Calculated properties

1. LaAuN (lanthanum gold nitride) in P4/nmm, neutral V_N, 24-atom supercell, referenced to the pure elements: MS0 (remark: doubtful: it includes the strain energy of another functional's geometry) formation energy 0.51 eV
2. TaW3S5Se3 in P1, neutral Se vacancy (site 1 of 3), 24-atom cell, from the pure elements: HSE06+D3(BJ) (remark: doubtful: it includes the strain energy of another functional's geometry) formation energy 4.00 eV
3. La10In3Sb3 (lanthanum indium antimonide) in P-62m, neutral V_Sb, 32-atom supercell, referenced to the pure elements: DFT (r2SCAN) formation energy 4.05 eV
4. KNa2YCl6 (potassium sodium yttrium chloride) in R3, neutral V_Cl (site 1 of 2), 30-atom supercell, referenced to the pure elements: SevenNet-0 (machine-learned potential) formation energy 3.06 eV
5. Hf2ZrTaS8 (hafnium zirconium tantalum sulfide) in P2/m, neutral V_S (site 3 of 4), 24-atom supercell, referenced to the pure elements: GAM (remark: doubtful: it includes the strain energy of another functional's geometry) formation energy 3.38 eV
6. Br2K2ORb2 in I4/mmm, neutral V_O, 35-atom supercell, referenced to the pure elements: hybrid DFT (HSE06) (remark: doubtful: it includes the strain energy of another functional's geometry) formation energy 4.48 eV
7. La3In4Ge (lanthanum indium germanide) in I4/mcm, neutral V_Ge, 32-atom supercell, referenced to the pure elements: optPBE-vdW (remark: doubtful: it includes the strain energy of another functional's geometry) formation energy 1.37 eV
8. HfZrTiTe6 in P3m1, neutral Hf vacancy, 36-atom cell, from the pure elements: r2SCAN+D3(BJ) formation energy 4.96 eV